First-principles data

MoTi$_{4}$Te$_{4}$ in I4/m, no. 87, wavelength: 633, thickness: 10 by DFT (PBEsol) -> smallest eigenvalue of the plasma frequency tensor 2.13 eV, median-to-maximum ratio of the plasma frequencies along the three principal axes 0.91, optical reflectance for 633 nm light 51 %, −ε′/ε″ (633 nm) 0.00, L* value 74, a* (CIE 1976 L*a*b*) 3
Cu7Zn9 in Pm-3m by DFT (r2SCAN) -> smallest eigenvalue of the plasma frequency tensor 9.28 eV, median-to-maximum ratio of the plasma frequencies along the three principal axes 1, flat-surface absorptance averaged over the solar spectrum 19 %, luminous transmittance in daylight (10 nm film) 57 %, −ε′/ε″ (633 nm) 8.00, optical reflectance for 633 nm light 93 %
Zr$_{2}$InTe$_{4}$ in P2/m, no. 10, wavelength: 555, thickness: 200 by DFT (PBEsol) -> smallest eigenvalue of the plasma frequency tensor 1.55 eV, median-to-maximum ratio of the plasma frequencies along the three principal axes 0.98, optical reflectance for 555 nm light 29 %, −ε′/ε″ (555 nm) 0.00, L* value 61.7, a* (CIE 1976 L*a*b*) 2
PaC in Fm$\bar{3}$m, no. 225, wavelength: 555, thickness: 200 by DFT (PBEsol) -> smallest eigenvalue of the plasma frequency tensor 6.21 eV, median-to-maximum ratio of the plasma frequencies along the three principal axes 1, optical reflectance for 555 nm light 39 %, −ε′/ε″ (555 nm) 0.00, L* value 69.1, a* (CIE 1976 L*a*b*) -1
Y5Bi4Se in I4/m by r²SCAN+rVV10 -> smallest eigenvalue of the plasma frequency tensor 3.07 eV, median-to-maximum ratio of the plasma frequencies along the three principal axes 0.97, flat-surface absorptance averaged over the solar spectrum 61 %, luminous transmittance in daylight (10 nm film) 33 %, −ε′/ε″ (633 nm) 0.00, optical reflectance for 633 nm light 39 %
Y$_{2}$SrO$_{2}$ in I4/mmm, no. 139, wavelength: 1550, thickness: 10 by DFT (PBEsol) -> smallest eigenvalue of the plasma frequency tensor 1.33 eV, median-to-maximum ratio of the plasma frequencies along the three principal axes 1, energy width ΔE of the transparent range above the lowest plasmon resonance 0.00 eV, optical reflectance for 1550 nm light 66 %, −ε′/ε″ (1550 nm) 2.05, L* value 62
Ca3GeN in Pm-3m, wavelength: 633, thickness: 10 by DFT (PBEsol) -> smallest eigenvalue of the plasma frequency tensor 2.86 eV, median-to-maximum ratio of the plasma frequencies along the three principal axes 1, optical reflectance for 633 nm light 10 %, −ε′/ε″ (633 nm) 0.00, L* value 53, a* (CIE 1976 L*a*b*) -10
cubic perovskite SrNbO3 in Pm-3m by DFT (r2SCAN) -> smallest eigenvalue of the plasma frequency tensor 4.81 eV, median-to-maximum ratio of the plasma frequencies along the three principal axes 1, flat-surface absorptance averaged over the solar spectrum 34 %, luminous transmittance in daylight (10 nm film) 97 %, −ε′/ε″ (633 nm) 5.26, optical reflectance for 633 nm light 83 %
yuanjiangite (SnAu), wavelength: 1550, thickness: 10 by DFT (r2SCAN) -> smallest eigenvalue of the plasma frequency tensor 7.15 eV, median-to-maximum ratio of the plasma frequencies along the three principal axes 1, optical reflectance for 1550 nm light 82 %, −ε′/ε″ (1550 nm) 0.94, L* value 92, a* (CIE 1976 L*a*b*) -2
Ga$_{2}$Pd$_{2}$Ca$_{3}$ in Pbcm, no. 57, wavelength: 633, thickness: 10 by DFT (PBEsol) -> smallest eigenvalue of the plasma frequency tensor 1.55 eV, median-to-maximum ratio of the plasma frequencies along the three principal axes 0.70, optical reflectance for 633 nm light 67 %, −ε′/ε″ (633 nm) 0.74, L* value 85, a* (CIE 1976 L*a*b*) -3
V10Ge3Si3 in Fmm2, wavelength: 800, thickness: 10 by DFT (PBEsol) -> smallest eigenvalue of the plasma frequency tensor 1.84 eV, median-to-maximum ratio of the plasma frequencies along the three principal axes 0.87, optical reflectance for 800 nm light 59 %, −ε′/ε″ (800 nm) 0.00, L* value 79, a* (CIE 1976 L*a*b*) 0.00
InAu$_{2}$Ag$_{2}$ in C2/c, no. 15, wavelength: 248, thickness: 10 by DFT (r2SCAN) -> smallest eigenvalue of the plasma frequency tensor 6.53 eV, median-to-maximum ratio of the plasma frequencies along the three principal axes 0.90, optical reflectance for 248 nm light 37 %, −ε′/ε″ (248 nm) 0.33, L* value 91, a* (CIE 1976 L*a*b*) 0.00
Fe$_{2}$MoB$_{4}$ in Immm, no. 71, wavelength: 633, thickness: 10 by DFT (r2SCAN) -> smallest eigenvalue of the plasma frequency tensor 2.80 eV, median-to-maximum ratio of the plasma frequencies along the three principal axes 0.89, optical reflectance for 633 nm light 54 %, −ε′/ε″ (633 nm) 0.00, L* value 78, a* (CIE 1976 L*a*b*) 0.00
Mn$_{3}$NbHf$_{2}$ in P2$_{1}$/m, no. 11, wavelength: 633, thickness: 10 by DFT (r2SCAN) -> smallest eigenvalue of the plasma frequency tensor 2.41 eV, median-to-maximum ratio of the plasma frequencies along the three principal axes 0.80, optical reflectance for 633 nm light 54 %, −ε′/ε″ (633 nm) 0.00, L* value 79, a* (CIE 1976 L*a*b*) 0.00
Y$_{2}$AsO in Pmmn, no. 59 by DFT (r2SCAN) -> smallest eigenvalue of the plasma frequency tensor 0.25 eV, median-to-maximum ratio of the plasma frequencies along the three principal axes 0.63, flat-surface absorptance averaged over the solar spectrum 68 %, luminous transmittance in daylight (200 nm film) 1 %, −ε′/ε″ (555 nm) 0.00, optical reflectance for 555 nm light 27 %
Pr2SbO2 in I4/mmm by DFT (r2SCAN) -> smallest eigenvalue of the plasma frequency tensor 0.23 eV, median-to-maximum ratio of the plasma frequencies along the three principal axes 1, flat-surface absorptance averaged over the solar spectrum 52 %, luminous transmittance in daylight (200 nm film) 60 %, −ε′/ε″ (555 nm) 0.00, optical reflectance for 555 nm light 8 %